Simulation summary

crystal  system  method  remark  result
bare Mo(110) slab  C atom (in CH3; bonded to 3 H, and to 3 Mo of the surface; one of 2 alike) of reacted InMe3 (split into CH3In (on Mo) and 2 × CH3 (on Mo)), adsorbed at an areal density of 0.89/nm²  r²SCAN ΔSCF on r²SCAN+rVV10 geometries  not checked against measurements; other products may be lower  core-level C 1s binding-energy shift (relative to C bonded to 3 H and In in gaseous InMe3, after adding the adsorbate-free surface's work function) -0.52 eV; initial-state part of the C 1s shift (relative to C bonded to 3 H and In in gaseous InMe3, after adding the adsorbate-free surface's work function) 2.19 eV; final-state (screening) part of the C 1s shift (relative to C bonded to 3 H and In in gaseous InMe3, after adding the adsorbate-free surface's work function) -2.71 eV
bare Ru(0001) slab  C atom (bonded to H, 2 C and Ru; one of 3 alike) of intact adsorbed (2,4-dimethylpentadienyl)(ethylcyclopentadienyl)ruthenium, adsorbed at an areal density of 0.99/nm²  PBEsol ΔSCF on r²SCAN+rVV10 geometries  not checked against measurements; partly dissociated, with a bond stretched by over 18%  core-level C 1s binding-energy shift (relative to C bonded to H, 2 C and Ru in gaseous Ru(EtCp)(dmpd), 1.43, 1.43 and 2.18 Å from its heavy neighbours, after adding the adsorbate-free surface's work function) -0.23 eV
bare, unpassivated amorphous InGaZnO4  C atom (bonded to 2 H, O and C; C-O 1.41 Å, C-C 1.51 Å; one of 3 alike) of intact adsorbed Si(OEt)4, adsorbed at an areal density of 0.86/nm²  r²SCAN ΔSCF on r²SCAN+rVV10 geometries  not checked against measurements; one small patch, and a learned potential made the glass; at best metastable, as a reacted form is lower  core-level C 1s binding-energy shift (relative to C bonded to 2 H, O and C in gaseous Si(OEt)4) -0.03 eV; initial-state part of the C 1s shift (relative to C bonded to 2 H, O and C in gaseous Si(OEt)4) 0.95 eV; final-state (screening) part of the C 1s shift (relative to C bonded to 2 H, O and C in gaseous Si(OEt)4) -0.98 eV
monoclinic Ga2O3  vacancy on the oxygen sublattice paired with a carbon substitutional on oxygen, charge -2, on the O site with 3 Ga at 1.84 to 1.94 Å and the O site with 4 Ga at 1.87 to 2.07 Å, atom: C with 4 Ga at 1.87 to 1.96 Å, part of the defect  r²SCAN ΔSCF  such values missed their lab check; less sure, as charge may have moved towards the hole  core-level C 1s binding-energy shift (relative to interstitial C at charge +4) -11.65 eV; final-state (screening) part of the C 1s shift (relative to interstitial C at charge +4) -1.34 eV
dried a-SiO2 with strained, exposed Si atoms and 1.4 free OH groups per nm²  C atom (bonded to H, N and C) of intact adsorbed pyrrole, adsorbed at an areal density of 0.69/nm²  HSE06 ΔSCF on r²SCAN+rVV10 geometries  not checked against measurements; one small patch, and a learned potential made the glass; the surface is metastable, as it has a lower form; less sure, as electrons probably drifted into a level that the hole pulls down  core-level C 1s binding-energy shift (relative to C bonded to H, N and C in gaseous pyrrole) 2.06 eV
clean β-Si3N4(0001) surface  C atom (bonded to 3 H and In; one of 2 alike) of intact adsorbed InMe3, adsorbed at an areal density of 0.67/nm²  HSE06 ΔSCF on r²SCAN+rVV10 geometries  not checked against measurements; the surface is metastable, as it has a lower form; partly dissociated, with a bond stretched by over 18%; at best metastable, as a reacted form is lower  core-level C 1s binding-energy shift (relative to C bonded to 3 H and In in gaseous InMe3) 0.08 eV
SiO2 on the polar faces of 4H-SiC (model 4)  C atom (bonded to 3 Si at 1.78 to 1.79 Å; 2.1 Å from the defect's centre; 6.0 Å into the 4H-SiC from the interface at the C face (000-1) of 4H-SiC) at a Si vacancy (charge -3; spin moment 1 μB; 3.9 Å into the 4H-SiC from the interface at the C face (000-1) of 4H-SiC) in a stack  HSE06 ΔSCF  atoms' shifts narrowly missed their lab check; one small model of the interface; the mean of any spin-split line  core-level C 1s binding-energy shift (relative to the same atom without the defect) -3.06 eV
amorphous Al2O3 with 7.2 OH groups/nm²  C atom (in C2H4O; bonded to H, O and C, and to O of the surface) of reacted MeCHO (bonded to the surface, from which H2O came loose), adsorbed at an areal density of 0.90/nm²  PBEsol ΔSCF on r²SCAN+rVV10 geometries  not checked against measurements; one small patch, and a learned potential made the glass; the surface is metastable, as it has a lower form; other products may be lower  core-level C 1s binding-energy shift (relative to C bonded to H, O and C in gaseous MeCHO) -1.36 eV
bare, unpassivated (100) TiN  C atom (bonded to 3 H and C) of intact adsorbed BuSH, adsorbed at an areal density of 0.86/nm²  PBEsol ΔSCF on r²SCAN+rVV10 geometries  not checked against measurements; the hole is probably overscreened in this small cell  core-level C 1s binding-energy shift (relative to C bonded to 3 H and C in gaseous BuSH, after adding the adsorbate-free surface's work function) -1.68 eV
4H-SiC(0001), with one OH on each top Si atom  C atom (in C8H26N4Zr; bonded to 3 H and N; one of 8 alike) of reacted Zr(NMe2)4 (turned into C8H26N4Zr (with H2 from the slab, on O)), coverage 1.02 per nm²  HSE06 ΔSCF on r²SCAN+rVV10 geometries  not checked against measurements; an idealized termination; other products may be lower  core-level C 1s binding-energy shift (relative to C bonded to 3 H and N in gaseous Zr(NMe2)4) -0.58 eV
bare Ir(111) slab  C atom (in CH3Ga; bonded to 3 H and Ga) of reacted GaMe3 (split into CH3Ga (on Ir) and 2 × CH3 (on Ir)), adsorbed at an areal density of 0.98/nm²  r²SCAN ΔSCF on r²SCAN+rVV10 geometries  not checked against measurements; other products may be lower  core-level C 1s binding-energy shift (relative to C bonded to 3 H and Ga in gaseous GaMe3, after adding the adsorbate-free surface's work function) -0.48 eV; initial-state part of the C 1s shift (relative to C bonded to 3 H and Ga in gaseous GaMe3, after adding the adsorbate-free surface's work function) 1.64 eV; final-state (screening) part of the C 1s shift (relative to C bonded to 3 H and Ga in gaseous GaMe3, after adding the adsorbate-free surface's work function) -2.12 eV
hydroxylated w-ZnO(0001) with a bridging OH coverage of 5.6 nm⁻²  C atom (bonded to 2 H, O and C) of intact adsorbed EtOH, adsorbed at an areal density of 0.92/nm²  r²SCAN ΔSCF on r²SCAN+rVV10 geometries  not checked against measurements; the slab has an unscreened polarization field; at best metastable, as a reacted form is lower; a bond of the surface opens  core-level C 1s binding-energy shift (relative to C bonded to 2 H, O and C in gaseous EtOH) -2.27 eV; initial-state part of the C 1s shift (relative to C bonded to 2 H, O and C in gaseous EtOH) -0.74 eV; final-state (screening) part of the C 1s shift (relative to C bonded to 2 H, O and C in gaseous EtOH) -1.53 eV
c-Si  carbon interstitial paired with nitrogen on a lattice site, charge -1, atom: C with 4 Si at 1.94 to 2.00 Å, part of the defect  HSE06 ΔSCF on r²SCAN geometries  such values missed their lab check; one k-point can split like atoms by about 0.3 eV  core-level C 1s binding-energy shift (relative to C on Si's site at charge 0) -0.82 eV
bare, unpassivated (110) NiAl  C atom (in CO; bonded to O, and to Ni of the surface) of reacted CO2 (split into O (on Al and Ni) and CO (on Ni)), adsorbed at an areal density of 1.08/nm²  r²SCAN ΔSCF on r²SCAN+rVV10 geometries  not checked against measurements; other products may be lower  core-level C 1s binding-energy shift (relative to C bonded to 2 O in gaseous CO2, after adding the adsorbate-free surface's work function) -6.63 eV; initial-state part of the C 1s shift (relative to C bonded to 2 O in gaseous CO2, after adding the adsorbate-free surface's work function) -1.32 eV; final-state (screening) part of the C 1s shift (relative to C bonded to 2 O in gaseous CO2, after adding the adsorbate-free surface's work function) -5.31 eV
hydroxylated monoclinic HfO2(-111), with 2.3 terminal OH and 2.3 bridging OH per nm²  C atom (in C4H11HfN2; bonded to 2 H, N and Hf) of the adsorbed product of the step O-Hf(NMe2)3* → O-Hf(NMe2)(NMeCH2)* + HNMe2 (earlier: Hf(NMe2)4 binds at O-H and loses NMe2 as HNMe2), coverage 0.76 per nm²  PBEsol ΔSCF on r²SCAN+rVV10 geometries  not checked against measurements; the product may have lower forms  core-level C 1s binding-energy shift (relative to C bonded to 3 H and N in gaseous Hf(NMe2)4) -2.29 eV
pristine (-111) facet of m-ZrO2  C atom (in C9H24HfN3; bonded to 3 H and C; one of 3 alike) of the adsorbed product of the step Hf(NEtMe)4 → Hf(NEtMe)3* + NEtMe*, adsorbed at an areal density of 0.75/nm²  HSE06 ΔSCF on r²SCAN+rVV10 geometries  not checked against measurements; the product may have lower forms  core-level C 1s binding-energy shift (relative to C bonded to 3 H and C in gaseous Hf(NEtMe)4) -0.15 eV